At the GGA-PBEsol level, chalcopyrite CuBSe2 (I-42d) (+1.5% uniaxial strain along [110]) (remark: doubtful) shows a static dielectric constant κ of 11.
According to r²SCAN, trigonal BaPtWO6 (No. 149) has a static dielectric constant κ of 14.
According to GGA-PBEsol, monoclinic NaAgO2 (No. 15) has a static dielectric constant κ of 8.
At the r²SCAN level, triclinic Ta3NbN4O4 (No. 1) shows a static dielectric constant κ of 26.